{"formula": "bare C54 TiSi2(001) surface", "case": "reaction HfI4 → HfI3* + I*, lateral cell area 1.57 nm², under 10 Pa of gas", "xc": "transition-state theory on optB88-vdW//r2SCAN+rVV10", "remark": "r2SCAN+rVV10 missed its lab check on sticking probabilities; other bonds change too; the product can fall back, so it assumes a further step that takes 1 s; the saddle may be that of another motion; the slab has a lower form", "base-10 logarithm of the per-site net rate in s⁻¹ at 150 °C, assuming no competing reactions": -1.8, "base-10 logarithm of the per-site net rate in s⁻¹ at 250 °C, assuming no competing reactions": -1.3, "base-10 logarithm of the per-site net rate in s⁻¹ at 350 °C, assuming no competing reactions": -1.0, "base-10 logarithm of the per-site net rate in s⁻¹ at 450 °C, assuming no competing reactions": -0.8}
{"formula": "amorphous Ga-Zn oxide (Ga:Zn = 1:2)", "case": "Ga atom (bonded to 4 O; 3.89 Å from the defect) at an O vacancy holding two H (charge +2; as one H on metal and a hydroxyl; the missing O was bonded to 1 Ga and 3 Zn; nearest metals Ga at 1.9 Å, Zn at 1.9 Å, Zn at 2.1 Å, Zn at 2.8 Å and Zn at 3.3 Å)", "xc": "r²SCAN", "remark": "such values missed their lab check; a learned potential made the glass; the sign means little, as η is near 1", "⁷¹Ga QCC (C_Q) [MHz]": -16.2, "electric field gradient asymmetry parameter": 0.99}
{"formula": "amorphous SiO2 bearing 4.1 OH per nm², with adsorbed WF6", "case": "molecular adsorbate, areal density 0.69 nm⁻²", "xc": "r2SCAN+rVV10", "remark": "this method missed its lab check; one small patch, and a learned potential made the glass; the surface is metastable, as it has a lower form; at best metastable, as a reacted form is lower in r2SCAN+rVV10", "adsorption energy, defined as E(adsorbate/surface) − E(surface) − E(free adsorbate) [eV]": -0.57}
{"formula": "diamond cubic Si", "sg": "Fd-3m", "case": "interstitial H next to interstitial O, in its lowest form at each charge", "xc": "HSE06", "trace of the relaxation volume tensor for q = -1, EF at the VBM [Å^3]": 11.8, "relaxation volume in charge state -1 with the Fermi level at the conduction band minimum [Å^3]": 14.7, "dE_f/dε_∥ ((001) biaxial strain, tension positive, charge state -1, EF = E_VBM) [meV/%]": -91, "rate of change of the formation energy with uniaxial-stress tensile strain along [110], q = -1, Fermi energy at the valence band edge, lowest value over orientations [meV/%]": -75, "max. dE_f/dε over orientations (uniaxial stress ∥ [110], tensile ε > 0, q = -1, EF = E_VBM) [meV/%]": -10}